[r²SCAN] In4Ni2MgCa [Amm2]: reflectivity at 450 nm = 56 %, reflectivity at 550 nm = 55 %, reflectivity at 633 nm = 52 %, reflectivity at 650 nm = 52 %
[r²SCAN] Sn7Ga4Ba3 [C2/m]: Ba 5p orbital occupancy per atom = 5.9, centroid of the occupied Ba 5p PDOS (E_F = 0) = -14.17 eV, Ga 4s orbital occupancy per atom = 1.4, centroid of the occupied Ga 4s PDOS (E_F = 0) = -6.17 eV, Ga 4p orbital occupancy per atom = 2.2, centroid of the occupied Ga 4p PDOS (E_F = 0) = -3.45 eV
[r²SCAN] Tl2RbF8 [C2/m]: average Bader volume of Rb = 23.8 Å3, average Bader volume of Tl = 13.8 Å3, average Bader volume of F = 13.6 Å3
[r²SCAN+rVV10] Rb2Po5 [C2/m]: real part ε_1 of the complex permittivity for 633 nm light = 7.2, ε_2 at 633 nm = 15
[r²SCAN] Au6RhSc2 [C2/m]: unscreened Drude plasma frequency ħω_p = 4.04 eV, smallest eigenvalue of the unscreened plasma frequency tensor = 3.81 eV, lowest-energy plasmon = 10.88 eV, solar-weighted absorptance of an optically thick sample = 43 %, light transmittance τ_v of a 10 nm layer = 20 %, hyperbolic window width = 0.00 eV
[r²SCAN] RuTa4C2 [Cmcm]: DOS at E_F = 0.44 per eV per atom
[r²SCAN+U] CrMg30CuO32 [P4/mmm]: ⟨q_Bader⟩(Cu) = 0.68 e, ⟨q_Bader⟩(Mg) = 1.74 e, ⟨q_Bader⟩(Cr) = 1.78 e, ⟨q_Bader⟩(O) = -1.71 e
[r²SCAN+rVV10 shifted to the HSE06 gap] C12H12N4O2S [P-1]: threshold energy for direct absorption of 1 per micrometer = 3.00 eV, calculated energy difference ΔE (absorption onset minus band gap) = 0.03 eV, threshold energy for direct absorption of 10 per micrometer = 3.13 eV, direct absorption coefficient at 589 nm = 0.00 per μm, ideal solar conversion efficiency of a 0.5 micron thick PV cell without phonon-assisted absorption = 4.5 %